HfO2 in Pca21, Mg on Hf's site, net spin 0 μB at charge 0 and 1 μB at charge -1 / DFT-HSE06 (remark: one charge is never the lowest (negative U); such energies were too low in their lab check) / vertical emission energy for radiative capture of an electron by the defect in charge state 0 0.14 eV / optical ionization energy (vertical) for hole detrapping from charge 0 5.95 eV
periclase (magnesium monoxide), Tc substitutional on Mg, net spin 2 μB at charge +3 and 3 μB at charge +2 / DFT-HSE06 (remark: such energies were too low in their lab check) / vertical emission energy for radiative capture of an electron by the defect in charge state +3 5.24 eV / optical ionization energy (vertical) for hole detrapping from charge +3 1.30 eV
hexagonal lanthanum sesquioxide in P-3m1, No. 164, Co substitutional on La, net spin 3 μB at charge -1 and 2 μB at charge -2, in a metastable form at charge -1 / DFT-r2SCAN (remark: it has rearranged away from the named sites; the host also self-traps holes; such energies were too low in their lab check) / classical (Franck-Condon) emission energy for radiative hole capture at charge -2 1.65 eV / optical ionization energy (vertical) for hole detrapping from charge -1 3.65 eV
β-Ga2O3 in C2/m, C on O's site next to a vacancy of O, on the O site with 3 Ga neighbours at a mean 1.91 Å and the O site with 4 Ga neighbours at a mean 2.01 Å, net spin 0 μB at charge 0 and 1 μB at charge -1 / DFT-r2SCAN (remark: one charge is never the lowest (negative U); the host also self-traps holes; such energies were too low in their lab check) / classical (Franck-Condon) emission energy for radiative hole capture at charge -1 1.35 eV
4H-carborundum, complex of a Mg substitutional on Si and a B substitutional on C, on the hexagonal site of Si and the quasi-cubic site of C, net spin 1 μB at charge 0 and 0 μB at charge -1 / DD-r²SCAN (remark: one charge is never the lowest (negative U); such values missed their lab check) / vertical emission energy for radiative capture of an electron by the defect in charge state 0 2.31 eV / vertical optical transition energy for electron ionization at q = -1 3.01 eV / classical (Franck-Condon) emission energy for radiative hole capture at charge -1 0.50 eV / optical ionization energy (vertical) for hole detrapping from charge 0 1.19 eV
α-quartz silicon(IV) oxide, complex of a Zr substitutional on Si and a S substitutional on O, net spin 1 μB at charge +3 and 0 μB at charge +2, in a metastable form at charge +2 / HISS (remark: it has rearranged away from the named sites; an unsure charge correction; such values missed their lab check) / vertical emission energy for radiative capture of an electron by the defect in charge state +3 5.70 eV / optical ionization energy (vertical) for hole detrapping from charge +3 3.27 eV
alpha-aluminum(III) oxide, Be substitutional on Al, net spin 3 μB at charge +2 and 2 μB at charge +1 / DD-r²SCAN (remark: the spin is unsure; such values missed their lab check) / vertical emission energy for radiative capture of an electron by the defect in charge state +2 7.18 eV / optical ionization energy (vertical) for hole detrapping from charge +2 2.97 eV
monoclinic zirconium(IV) oxide in P21/c, No. 14, Cu substitutional on Zr, net spin 1 μB at charge -2 and 0 μB at charge -3 / DFT-r2SCAN (remark: the host also self-traps holes; such energies were too low in their lab check) / classical (Franck-Condon) emission energy for radiative hole capture at charge -3 2.30 eV
zinc-blende indium monophosphide, Ru substitutional on In, net spin 1 μB at charge 0 and 2 μB at charge -1 / HISS (remark: such values missed their lab check) / vertical emission energy for radiative capture of an electron by the defect in charge state 0 0.19 eV / vertical optical transition energy for electron ionization at q = -1 0.65 eV / classical (Franck-Condon) emission energy for radiative hole capture at charge -1 1.08 eV / optical ionization energy (vertical) for hole detrapping from charge 0 1.54 eV
cassiterite (tin(IV) oxide), Re substitutional on Sn, net spin 1 μB at charge +2 and 2 μB at charge +1 / DFT-HSE06 (remark: such energies were too low in their lab check) / vertical emission energy for radiative capture of an electron by the defect in charge state +2 0.25 eV / vertical optical transition energy for electron ionization at q = +1 1.93 eV / classical (Franck-Condon) emission energy for radiative hole capture at charge +1 0.93 eV / optical ionization energy (vertical) for hole detrapping from charge +2 2.61 eV
3C-gallium monophosphide, Os substitutional on Ga, net spin 2 μB at charge -1 and 3 μB at charge -2 / HISS (remark: the spin is unsure; such values missed their lab check) / vertical emission energy for radiative capture of an electron by the defect in charge state -1 0.18 eV / vertical optical transition energy for electron ionization at q = -2 0.52 eV / classical (Franck-Condon) emission energy for radiative hole capture at charge -2 2.02 eV / optical ionization energy (vertical) for hole detrapping from charge -1 2.36 eV
bixbyite In2O3 in Ia-3, Ag on In's site, on the In site with 6 O neighbours at a mean 2.18 Å, net spin 0 μB at charge +2 and 1 μB at charge +1 / DFT-r2SCAN (remark: such energies were too low in their lab check) / vertical emission energy for radiative capture of an electron by the defect in charge state +2 0.84 eV
wurtzite gallium mononitride in P63mc, No. 186, complex of a B substitutional on Ga and an As substitutional on N, net spin 1 μB at charge +1 and 0 μB at charge 0 / DFT-HSE06 (remark: such energies were too low in their lab check) / vertical emission energy for radiative capture of an electron by the defect in charge state +1 1.87 eV / vertical optical transition energy for electron ionization at q = 0 3.11 eV / classical (Franck-Condon) emission energy for radiative hole capture at charge 0 0.10 eV / optical ionization energy (vertical) for hole detrapping from charge +1 1.35 eV
HfSiO4 in I41/amd, Mn on Hf's site, net spin 4 μB at charge +1 and 3 μB at charge 0 / DFT-HSE06 (remark: the spin is unsure; such energies were too low in their lab check) / vertical emission energy for radiative capture of an electron by the defect in charge state +1 5.47 eV / optical ionization energy (vertical) for hole detrapping from charge +1 1.77 eV
cubic Y2O3 in Ia-3, Ge on Y's site, on the Y site with 6 O neighbours at a mean 2.28 Å, net spin 0 μB at charge +1 and 1 μB at charge 0 / HISS (remark: one charge is never the lowest (negative U); the host also self-traps holes; such values missed their lab check) / classical (Franck-Condon) emission energy for radiative hole capture at charge 0 2.20 eV
elemental silicon-I, complex of F at an interstitial site and substitutional S, net spin 0 μB at charge +1 and 1 μB at charge 0 / DD-r²SCAN (remark: it has rearranged away from the named sites; such values missed their lab check) / vertical emission energy for radiative capture of an electron by the defect in charge state +1 0.10 eV / vertical optical transition energy for electron ionization at q = 0 0.14 eV / classical (Franck-Condon) emission energy for radiative hole capture at charge 0 1.01 eV / optical ionization energy (vertical) for hole detrapping from charge +1 1.04 eV